DFT results

formula  functional  remark  result
a-Nb2O5-HfO2-TeO2 (13.4 mol% HfO2 and 11.7 mol% Nb2O5, balance TeO2)  r2SCAN+rVV10  a learned potential made the glass  material density 5.678 g/cm^3; elastic modulus (E) 54.421 GPa; mean cation coordination number 4.660; mean bond length 1.983 Å; formation energy E_f -1.820 eV/atom
Pd0.4Cu0.3Ni0.1P0.2 metallic glass  DFT-r2SCAN  a learned potential made the glass; this method failed its lab check  thermal conductivity κ at 100 K 2.02 W/mK; thermal conductivity κ at 150 K 2.85 W/mK; thermal conductivity κ at 200 K 3.64 W/mK; thermal conductivity κ at 250 K 4.41 W/mK; thermal conductivity κ at 400 K 6.74 W/mK; thermal conductivity κ at 500 K 8.35 W/mK
a-ZnO-MgO-Al2O3-Ga2O3 (29.7 mol% MgO, 10.3 mol% Al2O3 and 4 mol% Ga2O3, balance ZnO)  r2SCAN+rVV10  a learned potential made the glass  mean Born effective charge of aluminum 2.68 e; mean Born effective charge of gallium 2.75 e; mean Born effective charge of magnesium 1.99 e; mean Born effective charge of oxygen -1.94 e; mean Born effective charge of zinc 2.02 e
a-S53Ge35Sn12  DFT-r2SCAN  a learned potential made the glass  static k value 18.744
amorphous As39Ge30Te31  r2SCAN+rVV10  a learned potential made the glass  material density 5.194 g/cm^3; elastic modulus (E) 28.990 GPa; mean number of nearest neighbours 3.013; mean bond length 2.563 Å; formation energy E_f 0.084 eV/atom
a-Ta2O5-TiO2-PbO (33.3 mol% Ta2O5 and 26.7 mol% PbO, balance TiO2)  r2SCAN+rVV10  a learned potential made the glass; this method failed its lab check; its conductivities tend to be low  kAF (T = 300 K) 0.679 W/mK; thermal diffusivity at room temperature 0.302 mm²/s
a-In0.62Zn0.38O1.31  r2SCAN+rVV10  a learned potential made the glass  material density 6.444 g/cm^3; elastic modulus (E) 104.497 GPa; mean cation coordination number 5.048; mean bond length 2.106 Å; formation energy E_f -1.695 eV/atom
a-Hf0.5Al0.39Si0.11OxNy (N/(N+O) = 0.13)  r2SCAN+rVV10  a learned potential made the glass  material density 6.75 g/cm^3